Simulation summary

| Compound | Symmetry | Case | Method | Remark | Result |
|---|---|---|---|---|---|
| MgAl2S4 | Fd-3m | +1% biaxial strain in the (001) plane, other dimensions held | DFT (PBEsol) | - | energy relative to the unstrained cell 1.885 meV/atom; mean in-plane stress, positive in tension 1.741 GPa |
| Pb$_{2}$Pd$_{3}$S$_{2}$ | R$\bar{3}$m | -2% [11$\bar{2}$0] uniaxial strain | DFT (PBEsol) | - | energy relative to the unstrained cell 1.491 meV/atom; uniaxial stress, positive in tension -1.224 GPa |
| AsBa$_{2}$Br$_{2}$Cs | P$\bar{6}$m2 | biaxial ε$_{∥}$ = +0.75%, (0001) plane | DFT (PBEsol) | - | energy relative to the unstrained cell 0.606 meV/atom; mean in-plane stress, positive in tension 0.350 GPa |
| CdSnTe$_{2}$ | Cmmm | strained +3% in shear between [010] and [001] | SevenNet-l3i5 (machine-learned potential) | - | energy relative to the unstrained cell 1.194 meV/atom; shear stress 0.414 GPa |
| Co$_{2}$Fe$_{3}$Ni$_{7}$ | Pmmm | biaxial ε$_{∥}$ = -3%, (001) plane | EAM (force field) | - | energy relative to the unstrained cell 11.06 meV/atom; mean in-plane stress, positive in tension -5.768 GPa |
| N$_{2}$SiZn | P3m1 | biaxial ε$_{∥}$ = +2.4%, (0001) plane | PBE+D3 | - | energy relative to the unstrained cell 13.96 meV/atom; mean in-plane stress, positive in tension 8.548 GPa |
| palmierite-type Ba3Nb2O8 | R-3m | +4.5% uniaxial strain along [1-100], other dimensions held | DFT (PBE) | - | energy relative to the unstrained cell 8.082 meV/atom; uniaxial stress, positive in tension 3.132 GPa |
| ordered Sr$_{0.5}$Ca$_{0.5}$O | R$\bar{3}$m | -2.4% [0001] uniaxial strain | rigid-ion Morse (force field) | - | energy relative to the unstrained cell 2.723 meV/atom; uniaxial stress, positive in tension -2.283 GPa |
| Fe$_{4}$Sb$_{2}$Zr$_{3}$ | P$\bar{6}$2m | uniaxially strained by +4.5% along [11$\bar{2}$0], zero transverse strain | MACE-MPA-0 (machine-learned potential) | - | energy relative to the unstrained cell 16.99 meV/atom; uniaxial stress, positive in tension 6.410 GPa |
| AsGaInP | Pmm2 | biaxial ε$_{∥}$ = -0.5%, (100) plane | PBE+D3(BJ) | - | energy relative to the unstrained cell 0.511 meV/atom; mean in-plane stress, positive in tension -0.675 GPa |
| Al$_{3}$Pt$_{5}$ | Pbam | biaxial ε$_{∥}$ = -2.4%, (001) plane | PET-OMat-S (machine-learned potential) | - | energy relative to the unstrained cell 12.94 meV/atom; mean in-plane stress, positive in tension -5.935 GPa |
| GeSi$_{5}$W$_{3}$ | Imm2 | +1.6% (001) biaxial strain, out-of-plane dimension fixed | PET-MAD-S 1.6 (machine-learned potential) | - | energy relative to the unstrained cell 9.712 meV/atom; mean in-plane stress, positive in tension 6.854 GPa |
| ordered TiSi$_{0.75}$Ge$_{0.25}$ | Pmmm | biaxial ε$_{∥}$ = -1%, (010) plane | PET-OMat-S (machine-learned potential) | - | energy relative to the unstrained cell 2.375 meV/atom; mean in-plane stress, positive in tension -2.534 GPa |
| ordered Zn$_{0.5}$Hg$_{0.5}$I$_{2}$ | P$\bar{4}$m2 | biaxial ε$_{∥}$ = +2.4%, (001) plane | PBE+D3(BJ) | - | energy relative to the unstrained cell 3.610 meV/atom; mean in-plane stress, positive in tension 0.608 GPa |
| AuCuSn$_{2}$ | P$\bar{3}$m1 | biaxial ε$_{∥}$ = +3%, (10$\bar{1}$0) plane | PET-MAD-S 1.6 (machine-learned potential) | - | energy relative to the unstrained cell 12.02 meV/atom; mean in-plane stress, positive in tension 3.051 GPa |
| CdS$_{2}$Te$_{2}$Zn$_{3}$ | P$\bar{4}$m2 | biaxial ε$_{∥}$ = +0.8%, (001) plane | DFT (PBE) | - | energy relative to the unstrained cell 0.432 meV/atom; mean in-plane stress, positive in tension 0.470 GPa |
| GeO$_{6}$Si$_{2}$ | C2 | biaxial ε$_{∥}$ = +2.4%, (010) plane | DFT (PBE) | - | energy relative to the unstrained cell 4.502 meV/atom; mean in-plane stress, positive in tension 2.375 GPa |
| SnGe7 | Cm | +1% biaxial strain in the (001) plane | CHGNet 0.3.0 (machine-learned potential) | - | energy relative to the unstrained cell 0.326 meV/atom; mean in-plane stress, positive in tension 0.181 GPa |
| AlIn$_{2}$NSb$_{2}$ | I$\bar{4}$m2 | biaxial ε$_{∥}$ = -2%, (001) plane | MACE-MPA-0 (machine-learned potential) | - | energy relative to the unstrained cell 3.549 meV/atom; mean in-plane stress, positive in tension -1.061 GPa |
| AlInPSb | P$\bar{4}$m2 | uniaxially strained by -3% along [100], zero transverse strain | SevenNet-l3i5 (machine-learned potential) | - | energy relative to the unstrained cell 7.007 meV/atom; uniaxial stress, positive in tension -2.724 GPa |
| ordered HgSe$_{0.75}$S$_{0.25}$ | P$\bar{4}$3m | +2.4% (001) biaxial strain, out-of-plane dimension fixed | Stillinger-Weber (force field) | - | energy relative to the unstrained cell 11.38 meV/atom; mean in-plane stress, positive in tension 2.661 GPa |
| ordered Cd$_{0.25}$Zn$_{0.75}$O | Amm2 | biaxial ε$_{∥}$ = -0.5%, (001) plane | DFT (PBE) | - | energy relative to the unstrained cell 0.194 meV/atom; mean in-plane stress, positive in tension -0.413 GPa |
| B$_{2}$CdHfO$_{6}$ | R$\bar{3}$ | biaxial ε$_{∥}$ = +1.6%, (0001) plane | MACE-MPA-0 (machine-learned potential) | - | energy relative to the unstrained cell 4.892 meV/atom; mean in-plane stress, positive in tension 4.340 GPa |
| KMgSb | P4/nmm | biaxial ε$_{∥}$ = -1.5%, (110) plane | r2SCAN+D4 | - | energy relative to the unstrained cell 2.695 meV/atom; mean in-plane stress, positive in tension -0.966 GPa |
| ordered AlP$_{0.25}$As$_{0.75}$ | Pmm2 | +3% (001) biaxial strain, out-of-plane dimension fixed | CHGNet 0.3.0 (machine-learned potential) | - | energy relative to the unstrained cell 14.88 meV/atom; mean in-plane stress, positive in tension 3.335 GPa |
| Cd$_{6}$S$_{2}$SeTe$_{3}$ | Cm | +2% (001) biaxial strain, out-of-plane dimension fixed | Stillinger-Weber (force field) | - | energy relative to the unstrained cell 8.252 meV/atom; mean in-plane stress, positive in tension 2.163 GPa |
| HP3-S$_{2}$Si | - | biaxial ε$_{∥}$ = -1.5%, (001) plane | PET-OMat-S (machine-learned potential) | - | energy relative to the unstrained cell 0.734 meV/atom; mean in-plane stress, positive in tension -0.324 GPa |
| CoFe | P-6m2 | +6.75% shear strain between [0001] and [11-20] | PET-OMat-S (machine-learned potential) | not the ground state | energy relative to the unstrained cell 15.71 meV/atom; shear stress 6.150 GPa |
| GeO$_{4}$Ti | P312 | biaxial ε$_{∥}$ = -0.5%, (0001) plane | rigid-ion Morse (force field) | doubtful | energy relative to the unstrained cell 0.585 meV/atom; mean in-plane stress, positive in tension -0.853 GPa |
| GeO$_{8}$Si$_{2}$Sn | Imm2 | biaxial ε$_{∥}$ = +2%, (001) plane | SevenNet-l3i5 (machine-learned potential) | - | energy relative to the unstrained cell 6.950 meV/atom; mean in-plane stress, positive in tension 5.598 GPa |
| F$_{6}$PbSi | R$\bar{3}$ | biaxial ε$_{∥}$ = -1%, (10$\bar{1}$0) plane | DFT-LDA | - | energy relative to the unstrained cell 0.462 meV/atom; mean in-plane stress, positive in tension -0.439 GPa |
| ordered NiGe$_{0.5}$Si$_{0.5}$ | Pmn2$_{1}$ | biaxial ε$_{∥}$ = +2%, (001) plane | DFT (PBEsol) | doubtful | energy relative to the unstrained cell 7.555 meV/atom |